Computed values

Cu2Ba3Cs2Sb2S10 in C2/m, No. 12 | HSE06 | computed band-gap energy: 2.41 eV
LuLiO2 in P21/m, No. 11 | HSE06 | computed band-gap energy: 5.59 eV
TaMgLi3O5 in P-1, No. 2 | HSE06 | computed band-gap energy: 6.13 eV
VMn2N4 in Fd-3m, No. 227 | r²SCAN | computed band-gap energy: 0.00 eV